compound, space group, system, observed, functional, remark, result
Ni2Cu, P-3m1, "(11-20) surface, 3.8 Å film", -, DFT (PBE), doubtful, electronic DOS in a window of about ±0.2 eV centered on the Fermi energy 1.396 states/eV per atom
ZrO2, "P4_2/nmc, no. 137", "(100) slab, thickness t = 7.1 Å", "ZrO2 (tetragonal, P42/nmc): mean surface energy 0.9 J/m² (powder, nanostructure, surface enthalpy, nanocrystalline, area from XRD crystallite size, oxide melt solution calorimetry)", PET-OMat-S+D3(BJ) (machine-learned potential), -, surface energy γ 1.35 J/m^2
Ga4AsP3, P-43m, -, "GaP0.75As0.25 (alloy, F-43m): band gap 2.12 eV (300 K, indirect, single-crystal epitaxial film, optical measurement)", GW (G0W0 from PBE), -, theoretical VBM–CBM gap 1.83 eV
PdTaNbS6, Cm, "neutral Pd interstitial, 27-atom cell, from the pure elements", -, PET-OMAD-S (machine-learned potential), doubtful: it includes the strain energy of another functional's geometry, E_form -0.45 eV
L12 HfAl3, Pm-3m, "(111) surface, 11.7 Å film", -, DFT (PBEsol), -, vacuum work function 4.46 eV
ordered In0.2Ga0.8P, "R3m, no. 160", -, -, DFT (PBEsol), -, K_0 80 GPa
Cu2O, "Pn-3m, no. 224", "Pd_Cu defect, on 1 of 16 sublattice sites", -, DFT (r2SCAN), doubtful: it includes the strain energy of another functional's geometry, substitution energy 0.51 eV
MgZn2Se3, Imm2, -, -, MACE-MPA-0 (machine-learned potential), -, formation energy per atom -0.89 eV per atom